First-principles data

When RbHgAuS2 (P2/c) is calculated with r2SCAN+rVV10, the conduction-band density-of-states effective mass is 0.96 mₑ, the conduction band effective density of states Nc at 300 K is 2.4e+19 per cm³, the energy separation to the next conduction band is 0.21 eV, the hole mass is 0.84 mₑ, the density of states effective mass of holes is 0.84 mₑ and the valence band effective density of states Nv at 300 K is 1.9e+19 per cm³.